MnRh2In (space group P4/mmm), Sn substituting for In, under -1% of biaxial strain in the (001) plane, 1 in 8
functional: DFT (PBEsol)
density of states within about 0.4 eV of the Fermi level: 0.590 states/eV per atom
spin polarisation near the Fermi level: 61.58 %
net spin moment of the cell: 34.82 μB
largest spin moment on one atom: 3.623 μB

Pt3 Ti4 (space group R-3), H_i^× defect, 28-atom simulation cell
functional: HSE06 hybrid DFT
density of states within about 0.4 eV of the Fermi level: 0.646 states/eV per atom

Ti1 V5 W2 (space group I4/mmm), Sc_Ti defect, substitution level 1/4
functional: rev-vdW-DF2
density of states within about 0.4 eV of the Fermi level: 1.416 states/eV per atom

La1 Ni2 Sc1 Sn2 (space group P-3m1), As_Sn defect, doped with 25% arsenic
functional: DFT (PBEsol)
density of states within about 0.4 eV of the Fermi level: 0.607 states/eV per atom

T′-La2CuO4, Br_O defect (4-fold site), doped with 5% bromine
functional: HSE12s
density of states within about 0.4 eV of the Fermi level: 0.083 states/eV per atom

Bi1 Sn4 Te5 (space group R-3m)
functional: r2SCAN meta-GGA
density of states within about 0.4 eV of the Fermi level: 0.443 states/eV per atom

Mo2 S3 Se5 Ta2 (space group P3m1), Vac_Se^× defect (site 1 of 5), 48-atom simulation cell
functional: r²SCAN+SOC
density of states within about 0.4 eV of the Fermi level: 0.394 states/eV per atom

Sc4As2PSe (space group P4/mmm)
functional: r2SCAN meta-GGA
density of states within about 0.4 eV of the Fermi level: 0.244 states/eV per atom
shear modulus (Hill average): 65.25 GPa
Young's modulus (Hill average): 159.4 GPa
energy of mixing from Sc4As3Se and Sc4P3Se in the Pm-3m structure: 5.629 meV/atom
Poisson's ratio (Hill average): 0.222
longitudinal speed of sound in a polycrystal: 6.320 km/s

Pd1 Pt2 V1 (space group P4/mmm), N_i^× defect, 32-atom simulation cell
functional: HSE03
density of states within about 0.4 eV of the Fermi level: 0.512 states/eV per atom
spin polarisation near the Fermi level: 25.12 %
net spin moment of the cell: 13.67 μB
largest spin moment on one atom: 1.891 μB

Mg2 Sr1 Zn9 (space group C2/m), Vac_Zn^× defect (site 1 of 3), 36-atom simulation cell
functional: r²SCAN+rVV10
density of states within about 0.4 eV of the Fermi level: 0.250 states/eV per atom

Ta3 W5 (space group Im-3m), Zr_Ta defect, substitution level 1/12
functional: DFT (PBEsol)
density of states within about 0.4 eV of the Fermi level: 0.596 states/eV per atom

inverse Heusler Fe2CoSi (space group F-43m)
functional: HSE06 hybrid DFT
remark: doubtful: the cells may be in different spin or electronic states, so their differences needn't come from the stated change
density of states within about 0.4 eV of the Fermi level: 0.516 states/eV per atom
spin polarisation near the Fermi level: -47.05 %

Bi1 In1 O1 Sc4 (space group P21/m), Sb_Sc defect (site 1 of 3), substitution level 1/16
functional: DFT (PBEsol)
density of states within about 0.4 eV of the Fermi level: 0.755 states/eV per atom

Ga1 Ni6 Ti1 (space group P4/mmm)
functional: r²SCAN+rVV10
density of states within about 0.4 eV of the Fermi level: 0.740 states/eV per atom

Sc2Zn (space group Pnma)
functional: r2SCAN meta-GGA
density of states within about 0.4 eV of the Fermi level: 0.693 states/eV per atom

S5 Se3 Sn3 Ti1 (space group P1), Vac_S^× defect (site 3 of 5), 24-atom simulation cell
functional: r²SCAN-L
density of states within about 0.4 eV of the Fermi level: 0.182 states/eV per atom

Ga1 Mg3 (space group R-3m), Vac_Ga^× defect (site 2 of 2), 32-atom simulation cell
functional: BEEF-vdW
density of states within about 0.4 eV of the Fermi level: 0.378 states/eV per atom

Nb2AlC MAX phase (space group P63/mmc), Ni substituting for Al, 1 in 8
functional: DFT (PBEsol)
density of states within about 0.4 eV of the Fermi level: 0.447 states/eV per atom

Al1 Co2 Ge2 (space group P-3m1)
functional: DFT (PBEsol)
density of states within about 0.4 eV of the Fermi level: 0.428 states/eV per atom

Ta2WMoS8 (space group P-6m2)
functional: r²SCAN+D3(BJ)
density of states within about 0.4 eV of the Fermi level: 0.326 states/eV per atom

Ag1 Au1 Mg2 (space group Fm-3m), Li_Mg defect, substitution level 1/16
functional: r²SCAN+SOC
density of states within about 0.4 eV of the Fermi level: 0.266 states/eV per atom

Al2 Au8 Mg1 (space group P-1), Ga_Al defect, substitution level 1/6
functional: r²SCAN+SOC
density of states within about 0.4 eV of the Fermi level: 0.239 states/eV per atom

Ga8 Ge1 Pt6 (space group R-3)
functional: r²SCAN+SOC
density of states within about 0.4 eV of the Fermi level: 0.199 states/eV per atom

Li1 Zr3 (space group I4/mmm), Vac_Li^× defect, 32-atom simulation cell
functional: r2SCAN meta-GGA
density of states within about 0.4 eV of the Fermi level: 1.071 states/eV per atom

Nb1 S3 Se1 W1 (space group Pm)
functional: r²SCAN+D3(BJ)
density of states within about 0.4 eV of the Fermi level: 0.406 states/eV per atom

Mo1 Sn1 W1 (space group I4/mmm)
functional: HSE06 hybrid DFT
density of states within about 0.4 eV of the Fermi level: 0.272 states/eV per atom

Ga1 Mg3 Zn8 (space group Cm), Vac_Zn^× defect (site 4 of 6), 36-atom simulation cell
functional: HSEsol
density of states within about 0.4 eV of the Fermi level: 0.257 states/eV per atom

Ga1 Pt12 Y3 (space group P4/mmm), Vac_Pt^× defect (site 4 of 5), 32-atom simulation cell
functional: optPBE-vdW
density of states within about 0.4 eV of the Fermi level: 0.603 states/eV per atom

Se4 Ti1 Zr1 (space group P2/m), Bi_Se defect (next to 2 Ti and 1 Zr), substitution level 1/16
functional: rVV10
density of states within about 0.4 eV of the Fermi level: 0.433 states/eV per atom

Si1 Zr2 (space group I4/mcm), Nb_Si defect, substitution level 1/8
functional: WC
density of states within about 0.4 eV of the Fermi level: 0.761 states/eV per atom

B1 La1 Mn2 Si2 (space group P4/mmm), Vac_La^× defect, 24-atom simulation cell
functional: v2-sregTM
density of states within about 0.4 eV of the Fermi level: 0.455 states/eV per atom
spin polarisation near the Fermi level: -15.50 %
net spin moment of the cell: 7.662 μB
largest spin moment on one atom: 1.121 μB

Cu2Si (space group P-62m)
functional: HSE12s
density of states within about 0.4 eV of the Fermi level: 0.202 states/eV per atom